DFT results

tetragonal MoPtNi2 (space group I4/mmm) by PBEsol -> bulk modulus B_0 270 GPa
hexagonal Y3Rh2AuIn3 (space group P-62m) by PBEsol -> bulk modulus B_0 104 GPa
orthorhombic CaLa5Au6 (space group Immm) by PBEsol -> bulk modulus B_0 70 GPa
FeAl6Ge2 (space group P-62m) by PBEsol -> bulk modulus B_0 94 GPa
hexagonal Ag3Zn3Al (space group P63/m) by PBEsol -> bulk modulus B_0 111 GPa
tetragonal CsHBr2 (space group I4/mcm) by PET-MAD-S 1.6 (machine-learned potential) -> bulk modulus B_0 11 GPa
tetragonal Nb4GaGe (space group P4/mcc) by PET-OMAD-S (machine-learned potential) -> bulk modulus B_0 162 GPa
orthorhombic LaCo2Ga5 (space group Immm) by PET-OMat-S (machine-learned potential) -> bulk modulus B_0 85 GPa
monoclinic MgLa2ZrO6 (space group P21/c) by MACE-MPA-0 (machine-learned potential) -> bulk modulus B_0 135 GPa
Bi2STeCl2 (space group P3m1) by PET-OMat-S+D3(BJ) (machine-learned potential) -> bulk modulus B_0 23 GPa
tetragonal FeNi4 (space group I4/m) by EAM (force field) -> bulk modulus B_0 164 GPa
Rb2NiBr5 (space group I4mm) by PBEsol -> bulk modulus B_0 13 GPa
monoclinic Pd10CdNi (space group C2/m) by PBEsol -> bulk modulus B_0 190 GPa
monoclinic CoNi2Au3Sn6 (space group C2/m) by HSE06 -> bulk modulus B_0 112 GPa
monoclinic Cd6S4TeSe (space group C2) by PET-OMAD-S+D3(BJ) (machine-learned potential) -> bulk modulus B_0 76 GPa
Sr2ZnO3 (space group Immm) by MACE-MPA-0 (machine-learned potential) -> bulk modulus B_0 95 GPa
hexagonal TiIrSi (space group P-6m2) by r2SCAN -> bulk modulus B_0 222 GPa
Ag2CuSnTe4 (space group I-42m) by MACE-MPA-0 (machine-learned potential) -> bulk modulus B_0 38 GPa
tetragonal ordered EuRhAl4Si0.5Ge1.5 (space group I4mm) by MACE-MPA-0 (machine-learned potential) -> bulk modulus B_0 77 GPa
tetragonal K2CdSnS4 (space group I-42m) by PBEsol -> bulk modulus B_0 26 GPa
tetragonal La4PSe2S (space group I4/mmm) by PBEsol -> bulk modulus B_0 81 GPa
Fe3As (space group Pm-3m) by r2SCAN+rVV10 (remark: doubtful) -> bulk modulus B_0 161 GPa
tetragonal CaRu2GeAs (space group I4mm) by PBEsol -> bulk modulus B_0 121 GPa
trigonal ordered CsLaS0.5Se1.5 (space group P3m1) by PET-OMat-S (machine-learned potential) -> bulk modulus B_0 31 GPa
HfW3C4 (space group C2/m) by PBEsol -> bulk modulus B_0 341 GPa
hexagonal TiCoSn (space group P63/mmc) by MACE-MPA-0 (machine-learned potential) -> bulk modulus B_0 150 GPa
orthorhombic La3Al4 (space group Immm) by HSE06 -> bulk modulus B_0 52 GPa
tetragonal Cd6NiPtAu4 (space group I4/mmm) by PET-OMat-S (machine-learned potential) -> bulk modulus B_0 99 GPa
tetragonal ordered Cs0.5Rb0.5HCl2 (space group I422) by PBEsol -> bulk modulus B_0 14 GPa
Hf4BiAsP2 (space group P-6m2) by MACE-MPA-0 (machine-learned potential) -> bulk modulus B_0 130 GPa
SrNiAgGe (space group P4/nmm) by PET-OMat-S (machine-learned potential) -> bulk modulus B_0 46 GPa
trigonal CoPdNi (space group P3m1) by PBEsol -> bulk modulus B_0 218 GPa